DFT results

Q: What does r²SCAN give for Y2Pd3Zn (P63/mmc)?
A: The CIELAB lightness L* is 79, the CIELAB a* is 0.00, the b* is 3 and the CIELAB chroma C* is 3.

Task: estimate the r2SCAN+rVV10 result for the 121Sb Mössbauer spectrum of Ba4SbAsI2 (P2/m).
Answer: isomer shift (IS) at the Sb site relative to InSb 1.17 mm/s, nuclear quadrupole coupling constant of antimony -2.08 mm/s, Vzz(Sb) 4.75 ×10²¹ V/m² and (Vxx − Vyy)/Vzz at the Sb site 0.34

Q: What does r²SCAN give for PuPb2 (I41/amd)?
A: The E_form is -0.38 eV atom⁻¹.

Task: estimate the r2SCAN+rVV10 result for C24H20I2N4O10 (P-1).
Answer: shortest C–I bond length 2.10 angstrom

Task: estimate the r2SCAN+rVV10 result for Tl3Er2ScTe6 (C2/m).
Answer: effective mass of holes along c* 0.14 m0, hole eff. mass (a direction) 0.28 m0 and effective mass of holes in the b direction 0.28 m0

Q: What does r²SCAN give for PtIn6Ga2O8 (Fm-3m)?
A: The pressure coefficient of the band gap dE_g/dP is 22.9 meV/GPa, the calculated hydrostatic deformation potential of the gap (dE_g/dlnV) is -3.30 eV, the calculated direct-gap volume deformation potential aV is -3.16 eV and the B is 144 GPa.

Task: estimate the r²SCAN result for Ni2PtZn (P4/mmm).
Answer: mean Bader effective charge QB of Ni 0.13 e, mean Bader effective charge QB of Pt -0.80 e and mean Bader effective charge QB of Zn 0.54 e

Task: estimate the r2SCAN+rVV10 result for Tl2SnTeS5 (Cmc21).
Answer: mean Bader effective charge QB of Tl 0.64 e, mean Bader effective charge QB of Sn 1.54 e, mean Bader effective charge QB of Te 1.20 e and mean Bader effective charge QB of S -0.81 e

Task: estimate the r²SCAN result for SrMgPd2Al (I-4m2).
Answer: density of states at the Fermi level 0.41 per eV per atom

Q: What does r2SCAN+rVV10 shifted to the HSE06 gap give for Rb3Os2Br9 (P63/mmc)?
A: The n(0) is 2.08, the electronic part of the relative permittivity (εel) is 4.33, the n at 589 nm is 1.94, the long-wavelength birefringence is 0.180, the Δn at 589 nm is 0.134 and the direct optical absorption onset E_onset at 1 μm⁻¹ is 1.77 eV.

Task: estimate the r²SCAN result for AmSi2 (I41/amd).
Answer: mean Bader effective charge QB of Am 1.16 e and mean Bader effective charge QB of Si -0.58 e

Task: estimate the r²SCAN result for Cs2Am3O6 (C2/m).
Answer: calculated electronic band gap 0.00 eV

Q: What does r²SCAN give for RuBiAsO (P4/nmm)?
A: The calculated electronic band gap is 0.00 eV.

Q: What does r2SCAN+rVV10 give for C8H8HoNO9 (P-1)?
A: The Vzz(N) is -3.09 ×10²¹ V/m², the (Vxx − Vyy)/Vzz at the N site is 0.89, the N quadrupolar coupling constant CQ (absolute value) is 1.53 MHz and the highest zero-field quadrupole resonance frequency of the N nuclei is 1.48 MHz.

Q: What does r²SCAN give for LaAu5Ga3 (Cmcm)?
A: The E_form is -0.45 eV atom⁻¹.

Task: estimate the r2SCAN+U result for NaBa3NpO6 (R-3c).
Answer: mean Bader effective charge QB of Na 0.86 e, mean Bader effective charge QB of Ba 1.55 e, mean Bader effective charge QB of Np 2.56 e and mean Bader effective charge QB of O -1.34 e

Task: estimate the r²SCAN result for CrPd2Pt (I-4m2).
Answer: bare plasma frequency ωpl 4.20 eV, rms Fermi velocity ⟨v_F²⟩^(1/2) 3.41 ×10⁵ m/s, product of resistivity and mean free path 10.5 ×10⁻¹⁶ Ω m², ωp,min 3.09 eV, maximum Drude plasma frequency 4.65 eV and figure of merit ρλ along the optimal transport axis 8.86 ×10⁻¹⁶ Ω m²

Q: What does r2SCAN+U give for BiMnSbO6 (P-31c)?
A: The C11 is 294 GPa, the C12 is 128 GPa, the C13 is 103 GPa, the C33 is 184 GPa, the C44 is 77.7 GPa and the C15 is 23.0 GPa.

Q: What does r2SCAN with spin–orbit coupling give for BaLaGaSe4 (P21/m)?
A: The VB spin splitting is 0.00 meV, the valence-band linear Rashba/Dresselhaus spin-splitting coefficient is 0.00 eV Å, the spin-orbit-induced spin splitting in the conduction band is 0.00 meV and the SOC-induced spin-splitting parameter α (conduction band) is 0.00 eV Å.

Q: What does r²SCAN give for Sr3CuAg2 (Pnma)?
A: The Sr 4d partial density of states at the Fermi level per eV per Sr atom is 0.54, the Cu 3d partial density of states at the Fermi level per eV per Cu atom is 0.054 and the Ag 4d partial density of states at the Fermi level per eV per Ag atom is 0.025.

Task: estimate the HSE result for TlLaBr4 (C2/c).
Answer: calculated electronic band gap 4.66 eV

Q: What does r²SCAN give for Al3BC (P63/mmc)?
A: The mean Bader effective charge QB of Al is 2.29 e, the mean Bader effective charge QB of B is -3.63 e and the mean Bader effective charge QB of C is -3.24 e.

Q: What does r²SCAN give for VCoNi14 (Amm2)?
A: The V magnetic moment is -0.98 Bohr magnetons and the Co magnetic moment is 1.74 Bohr magnetons.

Q: What does r²SCAN give for BaCu2GaSe4 (I-42m)?
A: The magnetisation μ0M is 0.014 T and the spin polarization ratio at the Fermi level is 5 %.